DFT results

## hydroxylated (-111) face of monoclinic-phase HfO2 bearing 2.3 terminal and 2.3 bridging OH groups per square nanometer, Hf atom (bonded to 3 N and 5 C) of intact adsorbed HfCp(NMe2)3, surface coverage 0.76 nm⁻²
r2SCAN ΔSCF on r2SCAN+rVV10 geometries results
remark: not checked against measurements; less sure for a transition metal in a compound
Hf 4f7/2 CLS (reference: Hf coordinated to 3 N and 5 C in a free CpHf(NMe2)3 molecule): 0.78 eV
initial-state part of the Hf 4f7/2 shift (relative to Hf bonded to 3 N and 5 C in gaseous HfCp(NMe2)3): 1.65 eV
final-state (screening) part of the Hf 4f7/2 shift (relative to Hf bonded to 3 N and 5 C in gaseous HfCp(NMe2)3): -0.87 eV